Calculated properties

According to r2SCAN, Ba3Cu2Sc2O5S2 [I4/mmm, #139] has a gap slope with pressure of -6.8 meV/GPa, a calculated gap slope with log volume of 0.61 eV, a calculated least direct gap slope with log volume of 0.60 eV and a hydrostatic bulk modulus of 89.0 GPa.
At the r2SCAN+U level, FeSeO4 [Cmcm] shows a gap slope with pressure of -14.1 meV/GPa, a calculated gap slope with log volume of 0.85 eV, a calculated least direct gap slope with log volume of 0.79 eV, a log moment slope with log volume of 0.03 and a hydrostatic bulk modulus of 60.3 GPa.
At the r2SCAN+rVV10 level, SrS2O6 [R3] shows a gap slope with pressure of -72.8 meV/GPa, a calculated gap slope with log volume of 0.64 eV, a calculated least direct gap slope with log volume of -0.20 eV and a hydrostatic bulk modulus of 8.8 GPa.
At the r2SCAN+rVV10 level, C4H6Ag2F6O7S2 [P-1, #2] shows a gap slope with pressure of 24.2 meV/GPa, a calculated gap slope with log volume of -0.44 eV, a calculated least direct gap slope with log volume of -0.20 eV and a hydrostatic bulk modulus of 18.1 GPa.
According to r2SCAN+rVV10, VOF3 (vanadyl trifluoride) [Cm, #8] has a gap slope with pressure of -75.5 meV/GPa, a calculated gap slope with log volume of 1.62 eV, a calculated least direct gap slope with log volume of 1.62 eV and a hydrostatic bulk modulus of 21.4 GPa.
At the r2SCAN+rVV10 level, La3In5S12 [Ia-3d, #230] shows a gap slope with pressure of 37.4 meV/GPa, a calculated gap slope with log volume of -2.65 eV, a calculated least direct gap slope with log volume of -2.65 eV and a hydrostatic bulk modulus of 70.6 GPa.
At the r2SCAN+rVV10 level, CaIn2Te4 [Cccm, #66] shows a gap slope with pressure of -43.0 meV/GPa, a calculated gap slope with log volume of 1.24 eV and a hydrostatic bulk modulus of 28.8 GPa.
According to r2SCAN, Cd4OS3 [Pmn2_1, #31] has a gap slope with pressure of 25.3 meV/GPa, a calculated gap slope with log volume of -1.76 eV, a calculated least direct gap slope with log volume of -1.76 eV and a hydrostatic bulk modulus of 69.6 GPa.
According to r2SCAN+rVV10, KLaSiSe4 [P21] has a gap slope with pressure of -110 meV/GPa, a calculated gap slope with log volume of 2.53 eV and a hydrostatic bulk modulus of 23.1 GPa.
According to r2SCAN+rVV10, C18H20N4O4 [P1, #1] has a gap slope with pressure of -59.3 meV/GPa, a calculated gap slope with log volume of 0.91 eV, a calculated least direct gap slope with log volume of 0.71 eV and a hydrostatic bulk modulus of 15.4 GPa.
According to r2SCAN+rVV10, SrTeSe3 [Pnma, #62] has a gap slope with pressure of -1.5 meV/GPa, a calculated gap slope with log volume of 0.07 eV, a calculated least direct gap slope with log volume of 0.82 eV and a hydrostatic bulk modulus of 50.3 GPa.
According to r2SCAN+rVV10, MgZnSe2 [Pmn21] has a gap slope with pressure of 75.7 meV/GPa, a calculated gap slope with log volume of -4.41 eV, a calculated least direct gap slope with log volume of -4.41 eV and a hydrostatic bulk modulus of 58.3 GPa.
At the r2SCAN level, BaNbF6 [P-1, #2] shows a gap slope with pressure of -30.4 meV/GPa, a calculated gap slope with log volume of 1.24 eV, a calculated least direct gap slope with log volume of 1.15 eV, a log moment slope with log volume of 0.02 and a hydrostatic bulk modulus of 40.7 GPa.
At the r2SCAN+U level, CdV2(P2O7)2 [P-1, #2] shows a gap slope with pressure of -19.1 meV/GPa, a calculated gap slope with log volume of 1.42 eV, a calculated least direct gap slope with log volume of 1.31 eV, a log moment slope with log volume of 0.04 and a hydrostatic bulk modulus of 74.5 GPa.
At the r2SCAN level, InGa2N3 [Cc, #9] shows a gap slope with pressure of 28.5 meV/GPa, a calculated gap slope with log volume of -4.98 eV, a calculated least direct gap slope with log volume of -4.98 eV and a hydrostatic bulk modulus of 175 GPa.
At the r2SCAN+rVV10 level, Sm3Au3Sb4 [I-43d, #220] (remark: 4f levels left out) shows a gap slope with pressure of -1.3 meV/GPa, a calculated gap slope with log volume of 0.11 eV, a calculated least direct gap slope with log volume of -1.42 eV and a hydrostatic bulk modulus of 89.5 GPa.